r²SCAN gives Zr2Fe2Ir2GaAl (space group P-4m2) an electrons per atom (filled shells, Ga 4s) of 1.2, a band centre from the Fermi level (filled shells, Ga 4s) of -7.37 eV, an electrons per atom (filled shells, Ga 4p) of 2.6, a band centre from the Fermi level (filled shells, Ga 4p) of -3.42 eV, an electrons per atom (filled shells, Al 3p) of 2.4 and a band centre from the Fermi level (filled shells, Al 3p) of -3.50 eV.